Computed values

At the r²SCAN+rVV10//rev-vdW-DF2 level, the reaction Ir(Cp)* + O* → Ir* + cyclo[CH(O)CHCHCHCH]* on Ir(211) (remark: this method puts whole depositions too far uphill) shows a ΔE_rxn (species adsorbed separately) of 0.87 eV. According to HSE06-D3(BJ)//r²SCAN+rVV10, the reaction Ru(tmm)(CO)3 → Ru(tmm)(CO)2* + CO (Ru(tmm)(CO)3 = tricarbonyl(trimethylenemethane)ruthenium) at a full inhibitor layer of butylamine (bound by BuNH2 → C4H11N*; 1.7 per nm²), less one molecule per cell, on non-crystalline Si₃N₄ with 4.3 surface NH₂ and 4.3 surface NH per square nanometer (1.16 nm² surface unit cell) (remark: not checked against measurements; its edge-sharing tetrahedra may be unusually reactive; one patch of a glass that a learned potential made; other bonds change too; the slab has a lower form) has a ΔE, separated reactants → adsorbed products of -0.10 eV and a reaction energy to the fully separated products, referenced to the separated reactants of 0.16 eV. At the r²SCAN+rVV10 level, the etch step (*Ge)2(*SiH)GeH + O(g) → (*Ge)2(*SiH)Ge• + OH(g) (O• taking H) on (2×1)-reconstructed Si₀.₅Ge₀.₅(100) surface with each dimer atom terminated by one hydrogen atom (1.22 nm² supercell) (remark: not checked against measurements; one random arrangement of the alloy; other bonds change too) shows an E_rxn (non-interacting products minus non-interacting reactants) of -1.51 eV. At the optB88-vdW//rev-vdW-DF2 level, the decomposition of surface-bound Ru(C₂H₅)Cl(CO)₃ to surface-bound Ru(C₂H₄)Cl(CO)₃ and hydrogen adatom on Ru(0001) (remark: this method puts whole depositions too far uphill; a ligand is bound by another atom than usual) shows a ΔE_rxn (species adsorbed separately) of -0.52 eV. According to optB88-vdW//rev-vdW-DF2, the elementary step SiHCH₃* + * → CH₃* + SiH* on W(110) (remark: not checked against measurements) has a ΔE_rxn (species adsorbed separately) of -0.02 eV. According to RPBE//rev-vdW-DF2, the elementary step CH₃NH₂* + * → CH₃* + NH₂* on Ni(111) (remark: not checked against measurements) has a ΔE_rxn (species adsorbed separately) of 0.31 eV. At the r²SCAN+rVV10 level, the reaction [C4H7O]* + HfCl4 → Cl* + [C4H7O]HfCl3* at a full inhibitor layer of butanal (bound by butanal → C4H7O* + ½ H2; 5.9 per nm²) on clean molybdenum (110) surface (1.54 nm² surface unit cell) (remark: not checked against measurements) shows a ΔE, separated reactants → adsorbed products of 0.21 eV. At the r²SCAN+rVV10 level, the reaction Si-Si + HCl → Si-Cl + H-Si of one molecule with one Si-Si bond in non-crystalline SiC hydrogenated to 42 at.% H (cell formula Si₄₀C₄₄H₆₀) (at one 2.49 Å bond picked for a low product, with the attacked Si bonded to 1 H, 2 C and 1 Si, and the leaving Si to 3 C and 1 Si at angles of 98°, 107° and 135° to the bond) (remark: this method missed its lab check on reaction energies; the glass is a bond-switching model) shows a ΔrE relative to the infinitely separated molecule and glass, negative if exoergic of -0.97 eV. At the r²SCAN+rVV10//rev-vdW-DF2 level, the step in which surface-bound Al(N(CH₃)₂)3 and RhF₆ react to leave Al(N(CH₃)₂)3F and RhF₅ bound to the (110) face of RhAl terminated by aluminum and rhodium (remark: this method puts whole depositions too far uphill) shows a ΔE_rxn (species adsorbed separately) of -4.07 eV. At the HSE06-D3(BJ)//r²SCAN+rVV10 level, the reaction MoCl5 → MoCl4* + Cl* at a full inhibitor layer of ethanol (bound by EtOH + OH* → C2H5O* + H2O; 5.9 per nm²) on non-crystalline HfO₂ with 6.7 surface OH groups per square nanometer (1.19 nm² surface unit cell) (remark: not checked against measurements; a product has no bond to the surface, and might desorb; a surface atom is drawn up, over an unknown barrier; one patch of a glass that a learned potential made) shows a ΔE, separated reactants → adsorbed products of -1.60 eV. According to RPBE//rev-vdW-DF2, the splitting of SiH₃N(CH₃)₂* into N(CH₃)₂* and SiH₃* on the TaSi₂(101̄2) surface with silicon as the outermost layer (remark: not checked against measurements) has a ΔE_rxn (species adsorbed separately) of -0.17 eV. According to optB88-vdW//rev-vdW-DF2, CH₃NCCH₂* → CH₃N* + CH₂C* on Al/Sc-terminated Al₃Sc(111) (remark: not checked against measurements) has a ΔE_rxn (species adsorbed separately) of -0.62 eV. According to optB88-vdW//rev-vdW-DF2, CCCCC* dissociation into CCCC* and C* on Rh(111) (remark: not checked against measurements) has a ΔE_rxn (species adsorbed separately) of -0.19 eV. According to rev-vdW-DF2//r²SCAN+rVV10, the reaction O-[C5H13O2Si]* + Hf(NMe2)4 → O-Hf(NMe2)3* + [C5H13O2Si]NMe2* (Hf(NMe2)4 = tetrakis(dimethylamido)hafnium) at a full inhibitor layer of trimethoxy(propyl)silane (bound by Si(nPr)(OMe)3 + H* → SiC5H13O2* + CH4O; 2.3 per nm²), less one molecule per cell, on hydroxylated m-ZrO₂(1̄11) with 4.5 bridging OH/nm² (1.33 nm² surface unit cell) (remark: not checked against measurements) has a ΔE, separated reactants → adsorbed products of 0.24 eV. According to HSE06-D3(BJ)//r²SCAN+rVV10, the reaction O-H* + SiMe2Cl2 → O-SiMe2Cl* + HCl (SiMe2Cl2 = dichlorodimethylsilane) on SiOCH, modeled as methylated amorphous SiO₂ with 2.8 Si-CH₃ and 1.4 OH per nm² (1.45 nm² surface unit cell) (remark: not checked against measurements; one patch of a glass that a learned potential made; the slab may have a lower form) has a ΔE, separated reactants → adsorbed products of -0.83 eV, a reaction energy to the fully separated products, referenced to the separated reactants of -0.49 eV and a byproduct desorption energy, E_des of 0.33 eV. At the RPBE//rev-vdW-DF2 level, the reaction SiCl3N(C(CH3)(NCH3))(CH3)* → Me-amd* + SiCl3* on Co/Si-terminated CoSi(100) (Me-amd: N,N'-dimethylacetamidinate) (remark: not checked against measurements; a lower, chelated state may have been missed) shows a ΔE_rxn (species adsorbed separately) of -1.87 eV.